First-principles data

BEEF-vdW gives GeMo3C3Sn (space group Amm2) a formation energy of 0.56 eV/atom.